{"compound": "a-SiO₂, surface OH number density = 4.1 per nm²", "system": "etch step (*O)SiF3 + HF(g) → *OH + SiF4(g) (HF breaking the last Si-O back bond; once the site has reacted with 2 HF), at a site where one Si atom starts bonded to F at 1.56, F at 1.57, F at 1.57, O at 1.60 Å, 1.45 nm² cell", "method": "r2SCAN+rVV10", "remark": "this method missed its lab check on barriers; a lower path may exist; one patch of a glass that a learned potential made; one site of one small amorphous model; the surface is metastable, as it has a lower form", "reaction barrier with respect to the adsorbed reactant [eV]": 1.33}